Compound  Space group  Method  DOS at the Fermi level [per eV per atom]
SrBi(BO3)2  C2/c  r2SCAN  0.28
intermetallic ZrCu2Al2  No. 139  r2SCAN  0.48
intermetallic RhPt2Al4  No. 166  r2SCAN  0.12
NpFeRh2  P4/mmm  r2SCAN  1.09
SrZr4Se8  R-3m  r2SCAN+rVV10  0.36
lanthanum copper germanide (La3CuGe)  No. 12  r2SCAN  0.78
intermetallic Sc2Pd2Al  No. 71  r2SCAN  0.61
intermetallic Zr2VGa2  No. 127  r2SCAN  0.27
calcium rhodium phosphide (CaRh5P2)  No. 71  r2SCAN  0.46
intermetallic MgRh5  No. 65  r2SCAN  1.23
WPd12Zn3  P4/mmm  r2SCAN  0.67
Hf2Ir5Ga  Pbam  r2SCAN  0.47
nickel indium germanide (Ni5In3Ge2)  No. 63  r2SCAN  0.40
intermetallic Y5Ni3  No. 193  r2SCAN  0.96
intermetallic Ag4Au5Ga  No. 2  r2SCAN  0.27
intermetallic La2RhIrGa4  No. 38  r2SCAN  0.62
tantalum zinc nitride (Ta3Zn3N)  No. 227  r2SCAN  0.52
intermetallic Fe2Ni3Pt3  No. 47  r2SCAN  0.56
Y2VCoSi2C  Cm  r2SCAN  0.46
intermetallic BaMgRh  No. 129  r2SCAN  0.54
silver protactinium fluoride (Ag4PaF10)  No. 87  r2SCAN  0.76
intermetallic HfPd7Ga2  No. 139  r2SCAN  0.35
intermetallic FeCo8  No. 139  r2SCAN  0.72
intermetallic Ag4AlSn  No. 123  r2SCAN  0.21